DFT results

According to r2SCAN, a Zn atom (neighbours O at 1.95, 1.95, 1.98 and 2.00 Å; nearest metal Zn at 2.93 Å; 4.25 Å from the defect) at an O vacancy (charge +1; the missing O was bonded to 2 Ga and 2 Zn; nearest metals Ga at 1.6 Å, Zn at 1.9 Å, Zn at 2.4 Å, Ga at 2.4 Å and Zn at 3.5 Å) in amorphous InGaZnO4 (a-InGaZnO4) (remark: a learned potential made the glass; this form is never the stable one in HSE06) has a spin-up minus spin-down s-electron count in the atomic PAW sphere of 0.002 electrons, an on-site p spin magnetisation within the PAW radius of 0.004 electrons and a d contribution to the atomic spin moment inside the PAW sphere of 0.003 electrons. At the r2SCAN level, a Ga atom (neighbours O at 1.90, 1.91, 1.99, 2.00 and 2.07 Å; nearest metal Ga at 3.05 Å; 4.89 Å from the defect) at an O vacancy (charge +1; the missing O was bonded to 3 Ga; nearest metals Ga at 1.2 Å, Ga at 1.8 Å, Ga at 3.3 Å, Ga at 3.6 Å and Ga at 3.6 Å) in a-In-Ga-O (cation ratio In:Ga = 1:5) (remark: a learned potential made the glass; this form is never the stable one in HSE06) shows a spin-up minus spin-down s-electron count in the atomic PAW sphere of 0.005 electrons, an on-site p spin magnetisation within the PAW radius of 0.003 electrons and a d contribution to the atomic spin moment inside the PAW sphere of 0.000 electrons. At the HSE06 on r²SCAN geometries level, an In atom (neighbours O at 2.12, 2.13, 2.18, 2.19 and 2.29 Å; nearest metal Ga at 3.06 Å; 5.94 Å from the defect) at an O vacancy holding one H (charge 0; as H on metal; the missing O was bonded to 3 In; nearest metals In at 1.9 Å, In at 2.1 Å, Ga at 3.2 Å, In at 3.3 Å and In at 3.5 Å) in amorphous In-Ga oxide (In:Ga = 1:1) (remark: a learned potential made the glass; it may ionize in a larger cell; this form is never the stable one in HSE06) shows a spin-up minus spin-down s-electron count in the atomic PAW sphere of 0.003 electrons, an on-site p spin magnetisation within the PAW radius of 0.000 electrons and a d contribution to the atomic spin moment inside the PAW sphere of 0.000 electrons. According to HSE06 on r²SCAN geometries, a Ga atom (neighbours O at 1.80, 1.83 and 1.87 Å; nearest metal Zn at 3.13 Å; 1.9 Å from the defect) with the most spin in its sphere at an O vacancy (charge +1; the missing O was bonded to 3 In and 1 Ga; nearest metals Ga at 1.9 Å, In at 2.3 Å, In at 2.5 Å, In at 2.8 Å and In at 3.5 Å) in amorphous mixed oxide of indium, gallium and zinc in the atomic proportions 10:1:1 (remark: a learned potential made the glass; this form is never the stable one in HSE06) has a spin-up minus spin-down s-electron count in the atomic PAW sphere of 0.070 electrons, an on-site p spin magnetisation within the PAW radius of 0.092 electrons and a d contribution to the atomic spin moment inside the PAW sphere of 0.009 electrons. According to LAK on r²SCAN geometries, an H atom (neighbours Zn at 1.66 Å (which has 3 O), Zn at 1.68 Å (3 O); nearest O at 2.45 and 2.49 Å) at an O vacancy holding one H (charge 0; as H on metal; the missing O was bonded to 1 Ga and 3 Zn; nearest metals Zn at 2.0 Å, Zn at 2.0 Å, Ga at 2.0 Å, Zn at 2.1 Å and Zn at 3.6 Å) in a-Ga-Zn-O (cation ratio Ga:Zn = 1:1) (remark: a learned potential made the glass; this form is never the stable one in HSE06) has a spin-up minus spin-down s-electron count in the atomic PAW sphere of 0.001 electrons. At the LAK on r²SCAN geometries level, a Zn atom (neighbours O at 1.92, 1.94, 1.95 and 2.08 Å; nearest metal Zn at 2.80 Å; 2.45 Å from the defect) at interstitial H (charge 0; as H on metal; nearest metals Zn at 1.9 Å, Zn at 2.5 Å, Ga at 2.5 Å, Zn at 2.7 Å and Ga at 3.0 Å) in amorphous mixed oxide of indium, gallium and zinc in the atomic proportions 1:3:2 (remark: a learned potential made the glass; the structure isn't a minimum in HSE06; this form is never the stable one in HSE06) shows a spin-up minus spin-down s-electron count in the atomic PAW sphere of -0.003 electrons, an on-site p spin magnetisation within the PAW radius of -0.003 electrons and a d contribution to the atomic spin moment inside the PAW sphere of 0.003 electrons. At the r2SCAN level, an In atom (neighbours O at 2.09, 2.13, 2.15, 2.20 and 2.28 Å; nearest metal Zn at 3.10 Å; 7.05 Å from the defect) at an O vacancy holding one H (charge 0; as H on metal; the missing O was bonded to 1 In and 3 Ga; nearest metals Ga at 1.8 Å, Ga at 2.0 Å, Ga at 2.4 Å, In at 2.5 Å and Ga at 3.3 Å) in amorphous In-Ga-Zn oxide (In:Ga:Zn = 1:4:1) (remark: a learned potential made the glass; this form is never the stable one in HSE06) shows a spin-up minus spin-down s-electron count in the atomic PAW sphere of 0.005 electrons, an on-site p spin magnetisation within the PAW radius of 0.003 electrons and a d contribution to the atomic spin moment inside the PAW sphere of 0.000 electrons. According to r2SCAN, a Ga atom (neighbours O at 1.81, 1.84 and 1.86 Å; nearest metal Ga at 2.84 Å; 1.73 Å from the defect) with the most spin in its sphere at an O vacancy (charge +1; the missing O was bonded to 3 Ga; nearest metals Ga at 1.7 Å, Ga at 1.7 Å, Ga at 1.9 Å, Ga at 3.2 Å and Zn at 3.3 Å) in amorphous Ga-Zn oxide (Ga:Zn = 5:1) (remark: a learned potential made the glass; this form is never the stable one in HSE06) has a spin-up minus spin-down s-electron count in the atomic PAW sphere of 0.086 electrons, an on-site p spin magnetisation within the PAW radius of 0.095 electrons and a d contribution to the atomic spin moment inside the PAW sphere of 0.009 electrons. At the LAK on r²SCAN geometries level, an O atom (neighbours Ga at 1.83 Å (which has 3 O), Zn at 1.95 Å (4 O), Zn at 2.01 Å (4 O); 3.25 Å from the defect) at an O vacancy (charge +1; the missing O was bonded to 1 Ga and 3 Zn; nearest metals Ga at 1.7 Å, Zn at 1.8 Å, Zn at 2.6 Å, Zn at 2.6 Å and Zn at 3.5 Å) in a-Ga-Zn-O (cation ratio Ga:Zn = 1:2) (remark: a learned potential made the glass; this form is never the stable one in HSE06) shows a spin-up minus spin-down s-electron count in the atomic PAW sphere of 0.005 electrons and an on-site p spin magnetisation within the PAW radius of 0.065 electrons. According to HSE06 on r²SCAN geometries, a Ga atom (neighbours O at 1.81, 1.83 and 1.87 Å; nearest metal Zn at 2.77 Å; 1.87 Å from the defect) with the most spin in its sphere at an O vacancy (charge +1; the missing O was bonded to 1 In, 1 Ga and 2 Zn; nearest metals Ga at 1.9 Å, Zn at 1.9 Å, In at 2.1 Å, Zn at 2.4 Å and In at 3.3 Å) in amorphous mixed oxide of indium, gallium and zinc in the atomic proportions 1:1:2 (remark: a learned potential made the glass; it may ionize in a larger cell; this form is never the stable one in HSE06) has a spin-up minus spin-down s-electron count in the atomic PAW sphere of 0.054 electrons, an on-site p spin magnetisation within the PAW radius of 0.079 electrons and a d contribution to the atomic spin moment inside the PAW sphere of 0.015 electrons. At the r2SCAN level, an O atom (neighbours Ga at 1.81 Å (which has 4 O), Ga at 1.85 Å (3 O), Zn at 2.00 Å (4 O); 2.78 Å from the defect) at an O vacancy (charge +1; the missing O was bonded to 1 In, 2 Ga and 1 Zn; nearest metals Ga at 1.7 Å, Zn at 2.2 Å, In at 2.6 Å, Ga at 2.8 Å and Ga at 3.1 Å) in amorphous mixed oxide of indium, gallium and zinc in the atomic proportions 1:3:6 (remark: a learned potential made the glass; this form is never the stable one in HSE06) shows a spin-up minus spin-down s-electron count in the atomic PAW sphere of 0.004 electrons and an on-site p spin magnetisation within the PAW radius of 0.044 electrons. According to LAK on r²SCAN geometries, an In atom (neighbours O at 2.08, 2.12, 2.14 and 2.29 Å; nearest metal Ga at 2.99 Å; 1.94 Å from the defect) with the most spin in its sphere at an O vacancy (charge +1; the missing O was bonded to 3 In and 1 Zn; nearest metals In at 1.9 Å, In at 2.1 Å, In at 2.7 Å, Zn at 2.7 Å and In at 3.6 Å) in amorphous mixed oxide of indium, gallium and zinc in the atomic proportions 5:1:3 (remark: a learned potential made the glass; it may ionize in a larger cell; this form is never the stable one in HSE06) has a spin-up minus spin-down s-electron count in the atomic PAW sphere of 0.084 electrons, an on-site p spin magnetisation within the PAW radius of 0.077 electrons and a d contribution to the atomic spin moment inside the PAW sphere of 0.005 electrons.